With PBE, we obtain for FePtMn (space group Imm2) (remark: not the ground state) a magnetic moment of 2.2 Bohr magnetons per atom.
With PBE, we obtain for CuAgEu₂P₂ (space group P-6m2, hexagonal) (remark: doubtful) an electronic density of states near the Fermi level (within about 0.2 eV) of 0.127 states/eV per atom and a spin polarization near the Fermi level of 79.68 %.
Calculations on AlInSb₂ (space group Amm2, orthorhombic) (sheared by +4.5% between the [100] and [010] axes) with r²SCAN yield a mean nearest-neighbor separation of 2.856 Å, a smallest first-neighbour distance of indium of 2.873 Å and a longest In bond length in the first coordination shell of 3.301 Å.
With r²SCAN, we obtain for β-SiC (+3.6% strain applied along the [110] axis) a density ρ of 3.144 g cm⁻³, a mean nearest-neighbor separation of 1.887 Å, a smallest first-neighbour distance of silicon of 1.887 Å, a longest Si bond length in the first coordination shell of 1.917 Å and an average Poisson strain of -0.515 %. Experimentally, unstrained SiC (cubic, F-43m) has a density of 3.2 g/cm³ (298 K).
Calculations on SnOS (space group P2₁3, cubic) with r2SCAN+rVV10 yield a CBM effective mass of 0.09 m₀.
Calculations on Mn2SSe (space group R-3m) with r²SCAN yield a max. atomic spin moment ms of 4.345 μB.
With WC, we obtain for VLiF₃ (space group R-3, rhombohedral) a max. atomic spin moment ms of 2.249 μB.
With MS2, we obtain for hexagonal Na₃Sb (space group P6₃/mmc, hexagonal) a computed band-gap energy of 0.9 eV. Experimentally, Na3Sb (P63/mmc) has a band gap of 1.1 eV (hexagonal, Na3As type, n-type).
With HSE06@PBE, we obtain for SnWO5 (space group Cc) (-1% uniaxial strain along [010]) a computed band-gap energy of 3.4 eV.
Calculations on Pb2SiC (space group Pmm2) (-2.4% uniaxial strain along [001]) with rev-vdW-DF2 (remark: doubtful) yield an E(ε) − E(0) of 1.181 meV per atom.
Calculations on SnNbSr₂O₆ (space group P4/mmm, tetragonal) with MACE-MPA-0 (machine-learned potential) yield a mean atomic volume of 14 Å³/atom.
With PBE, we obtain for SnTaSr₂O₆ (space group Fm-3m, cubic) an electronic density of states near the Fermi level (within about 0.2 eV) of 0.200 states/eV per atom.